SrIn2O4 (space group Pnma), In vacancy, Wyckoff 4c, x = 0.07, y = 0.25, z = 0.39, in the chemical potential limit that most favors the defect
functional: r2SCAN with HSE06 band edges
remark: further charges may be stable
formation energy at the VBM for charge state +1: 4.15 eV
formation energy at the VBM for charge state 0: 5.57 eV
formation energy at the VBM for charge state -1: 6.82 eV
formation energy at the VBM for charge state -2: 7.46 eV
formation energy at the VBM for charge state -3: 9.62 eV

RbLaW2O8 (space group C2/m), La on Rb's site, in the growth that favours it most
functional: r2SCAN with HSE06 band edges
remark: further charges may be stable
formation energy at the VBM for charge state +2: -6.33 eV
formation energy at the VBM for charge state 0: 1.97 eV

Sr2ScO3F (space group P4/nmm), (100) surface, ending in Sr2ScO3F over Sr2ScO3F, from the bulk band edges
functional: HSE06
ionization potential: 5.00 eV

β-Ga2O3 (space group C2/m), Fe on Ga's site next to Ge on Ga's site
functional: HSE06
binding energy Eb (Fermi level at the host's own trapped hole's level, positive = bound): -0.26 eV
binding energy Eb (Fermi energy at mid-gap, positive = bound): 0.02 eV
binding energy Eb (Fermi energy at the conduction band edge, positive = bound): 0.49 eV
binding energy Eb (neutral pair from neutral constituents, positive = bound): 0.87 eV

RuGa2 (space group Fddd)
functional: r2SCAN with HSE06 band edges
p-type pinning energy E_pin(p) − E_VBM: -1.04 eV
n-type Fermi-level limit below the conduction band edge: 0.11 eV

SrCu2(SeO3)2Cl2 (space group P21), (001) slab, outermost layer Cu, subsurface SeO2Cl, from the bulk band edges
functional: HSE06
ionization potential: 8.01 eV

MgNbRu2 (space group P4/mmm), (101) surface, ending in half a plane of Mg over Ru
functional: r2SCAN
surface energy: 2.43 J m⁻²

TiS2 (space group R-3m), N-for-S substitution
functional: HSE06
transition level ε(0/-1) measured from the VBM: 0.00 eV
transition level ε(0/-1) measured down from the CBM: 0.66 eV